{"compound": "the gas-phase reaction Ta(NEt)Cl3 → Ta(NEt)Cl2 + Cl", "method": "a collision-limit estimate on CCSD(T)//PBE0-D3(BJ)", "remark": "not checked against measurements", "upper bound on log10(k∞/s⁻¹) at 200 °C": -34.5, "upper bound on log10(k∞/s⁻¹) at 300 °C": -25.5, "upper bound on log10(k∞/s⁻¹) at 400 °C": -19.1}
{"compound": "gas-phase dissociative electron attachment e⁻ + SiH3CH2SiH2Me → SiH2Me⁻ + CH2SiH3", "system": "parent molecule: 1,3-disilabutane", "method": "ωB97M-V//ωB97X-D3(BJ)", "remark": "not checked against measurements", "0 K thermochemical limit for the reaction [eV]": 2.68}
{"compound": "4H-silicon carbide", "space_group": "P6_3mc", "system": "manganese on the silicon site (Mn_{Si}), h configuration on the Si sublattice, M(q = -1) = 4 μ_B, M(q = -2) = 5 μ_B", "method": "HISS", "remark": "this method missed its lab check", "(−/2−) level relative to the valence band maximum [eV]": 2.21, "(−/2−) level's depth below the conduction band minimum [eV]": 1.47}
{"compound": "gaseous B(vinyl)Cl2", "system": "name: dichloro(vinyl)borane", "method": "r2SCAN-D4//ωB97X-D3(BJ)", "remark": "not checked against measurements", "vertical ionization energy [eV]": 10.51, "AIE [eV]": 9.87, "E(neutral) − E(anion) with both at the neutral equilibrium geometry [eV]": 0.55, "EA_adiab [eV]": 0.89, "vertical detachment energy of the anion [eV]": 1.05}
{"compound": "Si dangling bond back-bonded to three O atoms near the interface of SiO2 on the polar (0001) and (000-1) faces of 4H-SiC", "system": "4.6 Å into the amorphous SiO2 from interface 1, the Si face, (0001), of 4H-SiC against SiO2, total charge 0, reaction: Si-H + HCl → Si-Cl + H2", "method": "RPBE", "remark": "one path at one site in one model; the products have a lower arrangement; not checked against measurements", "Ea,rev [eV]": 2.12, "EFS − EIS [eV]": -0.77}
{"compound": "amorphous oxide of In and Ga in the atomic ratio 1:5", "system": "O atom (bonded to 1 In and 2 Ga; 2.70 Å from the defect) at an O vacancy holding one H (charge -1; as H on metal; the missing O was bonded to 3 Ga; nearest metals Ga at 1.9 Å, Ga at 2.0 Å, Ga at 2.6 Å, Ga at 3.2 Å and Ga at 3.4 Å)", "method": "r²SCAN", "remark": "such values missed their lab check; a learned potential made the glass; metals trap two of the electrons, and in HSE06 such forms are almost never as stable as charge +1", "¹⁷O C_Q [MHz]": 4.93, "electric-field-gradient (EFG) asymmetry η": 0.63}
{"compound": "Si3N4 (amorphous, surface F: 4.3 nm⁻², surface NH: 4.3 nm⁻²)", "system": "etch step (*N)2SiF2 + HF(g) + H2O(g) → (*N)SiF3 + *NH + H2O(g) (HF breaking the Si-N back bond, with H2O as the proton's relay; once the site has reacted with 1 HF), at the Si atom initially bonded to two F (1.58, 1.58 Å) and two N (1.72, 1.74 Å), 1.72 Å bond cleaved, 1.16 nm² surface cell", "method": "r2SCAN+rVV10", "remark": "one patch of a glass that a learned potential made; one site of one small amorphous model; the saddle covers only part of the step; the surface is metastable, as it has a lower form", "lower bound on the imaginary frequency of the transition state [cm⁻¹]": 527}
{"compound": "a-SiO2 with an OH site density of 4.1 sites/nm²", "system": "(cyclopentadienyl)tris(dimethylamido)hafnium adsorbed on a full inhibitor layer of pivalic acid (bound by tBuCOOH + OH* → C5H9O2* + H2O; 2.8 per nm²), less one molecule per cell,, supercell area 1.45 nm², p_gas = 10 Pa", "method": "transition-state theory on HSE06-D3(BJ)//r2SCAN+rVV10", "remark": "not checked against measurements; one patch of a glass that a learned potential made; the slab has a lower form; with estimated vibrations", "log10 θ_mol,eq (fractional, non-reactive) at 250 °C": -5.8}